clean Si(100)-p(2×2) buckled-dimer surface after addition of 8.5 H atoms per nm², recoil ejection of H from the surface, kick along the outward normal to the H atom, which has 1 H-Si bond to the surface and is outermost, 1.18 nm² cell at 0 K
functional: r2SCAN
remark: Bader's method divides the host's own bonds unreliably
average Bader charge on the bonded Si neighbours prior to recoil: 0.59 e